Sr5Se7 in P-1
functional: r2SCAN+rVV10
elastic tensor component C11: 62.8 GPa
elastic tensor component C12: 30.7 GPa
elastic tensor component C13: 23.2 GPa
elastic tensor component C22: 71.5 GPa
elastic tensor component C23: 28.2 GPa
elastic tensor component C33: 55.3 GPa

TiPd4Sn in C2/m
functional: DFT-r2SCAN
elastic tensor component C44: 63.4 GPa
elastic tensor component C55: 33.6 GPa
elastic tensor component C66: 78.3 GPa
elastic tensor component C15: 15.7 GPa
elastic tensor component C25: -5.6 GPa
elastic tensor component C35: -0.1 GPa

Cs2NaGdP2 in Ibam
functional: r2SCAN+rVV10
elastic tensor component C11: 48.1 GPa
elastic tensor component C12: 17.0 GPa
elastic tensor component C13: 8.2 GPa
elastic tensor component C22: 39.3 GPa
elastic tensor component C23: 16.3 GPa
elastic tensor component C33: 52.1 GPa

Dy2OS2 in Pnma
functional: DFT-r2SCAN
elastic tensor component C44: 31.4 GPa
elastic tensor component C55: 40.6 GPa
elastic tensor component C66: 28.2 GPa

C7H12N2O3 in P-1
functional: r2SCAN+rVV10
elastic tensor component C44: 6.1 GPa
elastic tensor component C55: 3.3 GPa
elastic tensor component C66: 2.2 GPa
elastic tensor component C14: 1.4 GPa
elastic tensor component C15: -1.7 GPa
elastic tensor component C16: -0.2 GPa

pyrite-type CdSe2
functional: r2SCAN+rVV10
elastic tensor component C11: 86.7 GPa
elastic tensor component C12: 47.4 GPa
elastic tensor component C44: 24.6 GPa

C12H28Cd3N30O2 in C2
functional: r2SCAN+rVV10
elastic tensor component C11: 67.8 GPa
elastic tensor component C12: 31.9 GPa
elastic tensor component C13: 25.8 GPa
elastic tensor component C22: 41.4 GPa
elastic tensor component C23: 18.6 GPa
elastic tensor component C33: 49.6 GPa

VO2 in C2/c
functional: r2SCAN+U
elastic tensor component C11: 159 GPa
elastic tensor component C12: 89.8 GPa
elastic tensor component C13: 53.5 GPa
elastic tensor component C22: 280 GPa
elastic tensor component C23: 105 GPa
elastic tensor component C33: 241 GPa

RbYbS2 in R-3m
functional: r2SCAN+rVV10
elastic tensor component C11: 87.6 GPa
elastic tensor component C12: 23.4 GPa
elastic tensor component C13: 28.7 GPa
elastic tensor component C33: 84.0 GPa
elastic tensor component C44: 28.5 GPa
elastic tensor component C14: 11.5 GPa

Sr3La2YTe6 in C2/m
functional: r2SCAN+rVV10
elastic tensor component C11: 115 GPa
elastic tensor component C12: 13.4 GPa
elastic tensor component C13: 18.1 GPa
elastic tensor component C22: 82.8 GPa
elastic tensor component C23: 49.3 GPa
elastic tensor component C33: 78.1 GPa

C6H9ClN2O6S in P21
functional: r2SCAN+rVV10
elastic tensor component C46: 0.3 GPa

Sr2SnMoO6 in P21/c
functional: DFT-r2SCAN
elastic tensor component C11: 274 GPa
elastic tensor component C12: 124 GPa
elastic tensor component C13: 123 GPa
elastic tensor component C22: 279 GPa
elastic tensor component C23: 99.3 GPa
elastic tensor component C33: 276 GPa

LiBa2GaS4 in P21/m
functional: r2SCAN+rVV10
elastic tensor component C46: -3.8 GPa

InGeTe3 in R-3
functional: r2SCAN+rVV10
elastic tensor component C11: 77.4 GPa
elastic tensor component C12: 26.0 GPa
elastic tensor component C13: 9.9 GPa
elastic tensor component C33: 28.5 GPa
elastic tensor component C44: 8.2 GPa
elastic tensor component C14: 0.0 GPa

Ca2In2O5 in Pnma
functional: DFT-r2SCAN
elastic tensor component C44: 53.3 GPa
elastic tensor component C55: 37.3 GPa
elastic tensor component C66: 45.1 GPa

CoGeTe in Pbca
functional: DFT-r2SCAN
elastic tensor component C44: 78.3 GPa
elastic tensor component C55: 73.2 GPa
elastic tensor component C66: 94.4 GPa